* InGa3Al2N6 (indium gallium aluminum nitride) [P-4m2, tetragonal], biaxial ε∥ = -1.5%, (110) plane: PET-OMat-S (machine-learned potential) strain energy per atom 4.330 meV atom⁻¹, half-trace of the in-plane stress tensor (compression negative) -3.910 GPa
* ordered Ta2.5Nb0.5CN2 [Cm, monoclinic], under uniaxial strain of +3% in the [001] direction: PET-OMat-S (machine-learned potential) strain energy per atom 12.45 meV atom⁻¹, uniaxial stress (tension positive) 11.41 GPa
* Al2NP [R3m, rhombohedral], under uniaxial strain of +0.8% in the [1-100] direction: BLYP strain energy per atom 0.424 meV atom⁻¹, uniaxial stress (tension positive) 1.106 GPa
* ordered Ge0.5Si2.5N4 [R-3m, rhombohedral], biaxial ε∥ = -0.75%, (0001) plane: GFN1-xTB (tight binding) strain energy per atom 1.748 meV atom⁻¹, half-trace of the in-plane stress tensor (compression negative) -4.143 GPa
* ordered PbS0.5Se0.25Te0.25 [Pm, monoclinic], biaxial ε∥ = +1.5%, (100) plane: rev-vdW-DF2 strain energy per atom 2.309 meV atom⁻¹, half-trace of the in-plane stress tensor (compression negative) 0.815 GPa
* intermetallic Au3Cu3Sn2 [Amm2, orthorhombic], +4.5% strain along [100], no Poisson relaxation: PET-OMat-S (machine-learned potential) strain energy per atom 12.92 meV atom⁻¹, uniaxial stress (tension positive) 4.897 GPa
* geikielite (magnesium metatitanate) [R-3, rhombohedral], biaxial ε∥ = +2%, (0001) plane: DFT (PBE) strain energy per atom 9.599 meV atom⁻¹, half-trace of the in-plane stress tensor (compression negative) 7.445 GPa
* ordered Sb2S1.5Se0.5Te, sheet, uniaxial strain of -2.4% in the sheet plane, transverse to the shortest primitive vector: PET-MAD-S 1.6+D3(BJ) (machine-learned potential) strain energy per atom 1.745 meV atom⁻¹, uniaxial stress (tension positive) -0.835 N/m
* NbWTi2O8 [Pm], -0.5% biaxial strain in the (001) plane: PET-OMat-S (machine-learned potential) strain energy per atom 0.464 meV atom⁻¹, half-trace of the in-plane stress tensor (compression negative) -1.242 GPa
* Li3CuO3 (lithium copper oxide) [P4_2/mnm, tetragonal], biaxial ε∥ = +1.5%, (001) plane: PET-OMat-S+D3(BJ) (machine-learned potential) strain energy per atom 1.594 meV atom⁻¹, half-trace of the in-plane stress tensor (compression negative) 1.988 GPa
* MoSeTe, sheet, +2.4% in-plane biaxial strain: DFT (PBE) strain energy per atom 13.64 meV atom⁻¹, average in-plane stress (tensile positive) 2.529 N/m
* indium monosulfide [C2/m, monoclinic], biaxial ε∥ = +1%, (010) plane: PBE+D3(BJ) strain energy per atom 1.273 meV atom⁻¹, half-trace of the in-plane stress tensor (compression negative) 0.968 GPa
* ordered Cd0.5Zn0.5O [P3m1, trigonal], -1.5% biaxial strain parallel to (0001), zero out-of-plane strain: SCAN strain energy per atom 5.700 meV atom⁻¹, half-trace of the in-plane stress tensor (compression negative) -3.984 GPa
* Zn2CdGa2GeO8 [Cm], -1.5% uniaxial strain along [010], other dimensions held: PET-MAD-S 1.6 (machine-learned potential) strain energy per atom 2.078 meV atom⁻¹, uniaxial stress (tension positive) -4.008 GPa
* HfWO5 [Pm], +2% biaxial strain in the (001) plane: PET-OMAD-S (machine-learned potential) strain energy per atom 10.18 meV atom⁻¹, half-trace of the in-plane stress tensor (compression negative) 5.703 GPa
* intermetallic TiCo2Al [P4/mmm, tetragonal], -4.5% strain along [001], no Poisson relaxation: EAM (force field) (remark: doubtful: it relaxed to a cell whose proportions differ from the given one's by over 8%) strain energy per atom 17.77 meV atom⁻¹, uniaxial stress (tension positive) -9.676 GPa
* CoNiCu [Cm], -3% uniaxial strain along [010]: MACE-MPA-0 (machine-learned potential) strain energy per atom 7.258 meV atom⁻¹, uniaxial stress (tension positive) -7.360 GPa
* β-silicon nitride, +2% biaxial strain parallel to (10-10), zero out-of-plane strain: SevenNet-0+D3(BJ) (machine-learned potential) strain energy per atom 14.35 meV atom⁻¹, half-trace of the in-plane stress tensor (compression negative) 10.59 GPa
* ZB indium(III) phosphide, +2% biaxial strain parallel to (001), zero out-of-plane strain: Vashishta (force field) strain energy per atom 9.460 meV atom⁻¹, half-trace of the in-plane stress tensor (compression negative) 2.851 GPa
* ordered InAs0.5Sb0.5 [P-4m2, tetragonal], +3% biaxial strain parallel to (001), zero out-of-plane strain: PET-OMAD-S (machine-learned potential) strain energy per atom 17.05 meV atom⁻¹, half-trace of the in-plane stress tensor (compression negative) 2.679 GPa
* In2GaAlAs4 [Pmm2], +1% biaxial strain in the (100) plane: DFT (PBE) strain energy per atom 1.567 meV atom⁻¹, half-trace of the in-plane stress tensor (compression negative) 1.008 GPa
* Hf2Zr2CN2 [R3m, rhombohedral], biaxial ε∥ = +1.5%, (0001) plane: SevenNet-l3i5 (machine-learned potential) strain energy per atom 7.510 meV atom⁻¹, half-trace of the in-plane stress tensor (compression negative) 5.594 GPa
* cubic SrTiO3 [Pm-3m], +1.5% shear strain between [110] and [001]: rigid-ion Morse (force field) strain energy per atom 1.067 meV atom⁻¹, τ_shear 1.889 GPa
* ordered Sc0.25In0.75N [Pm-3m, cubic], biaxial ε∥ = -1.5%, (001) plane: DFT (PBEsol) strain energy per atom 6.091 meV atom⁻¹, half-trace of the in-plane stress tensor (compression negative) -5.317 GPa
* tetragonal potassium niobium oxide, under uniaxial strain of -0.75% in the [110] direction: DFT (r2SCAN) strain energy per atom 0.594 meV atom⁻¹, uniaxial stress (tension positive) -1.967 GPa
* berlinite aluminium phosphate, biaxial ε∥ = -2%, (0001) plane: PET-MAD-S 1.6+D3(BJ) (machine-learned potential) strain energy per atom 2.423 meV atom⁻¹, half-trace of the in-plane stress tensor (compression negative) -1.588 GPa
* ordered NbW0.5Mo0.5S3Se, sheet, +1.5% in-plane biaxial strain: PET-OMat-S (machine-learned potential) strain energy per atom 5.391 meV atom⁻¹, average in-plane stress (tensile positive) 1.790 N/m
* ordered Ta0.5Nb1.5AsBi [Pmm2, orthorhombic], +4.5% strain along [001], no Poisson relaxation: DFT (LDA) strain energy per atom 22.07 meV atom⁻¹, uniaxial stress (tension positive) 7.696 GPa
* CuGe3Te4 [Cmmm, orthorhombic], under uniaxial strain of +0.8% in the [001] direction: CHGNet 0.3.0 (machine-learned potential) strain energy per atom 0.102 meV atom⁻¹, uniaxial stress (tension positive) 0.163 GPa
* Ga5AlN6 (gallium aluminum nitride) [P31m, trigonal], biaxial ε∥ = +1.5%, (0001) plane: GFN1-xTB (tight binding) strain energy per atom 3.762 meV atom⁻¹, half-trace of the in-plane stress tensor (compression negative) 3.042 GPa
* intermetallic Au3Ag5 [Pm, monoclinic], under uniaxial strain of -2% in the [100] direction: EAM (force field) strain energy per atom 1.548 meV atom⁻¹, uniaxial stress (tension positive) -1.454 GPa
* Sc5Al2P7 (scandium aluminum phosphide) [C2/m, monoclinic], biaxial ε∥ = -2%, (010) plane: PET-OMAD-S (machine-learned potential) strain energy per atom 11.93 meV atom⁻¹, half-trace of the in-plane stress tensor (compression negative) -5.699 GPa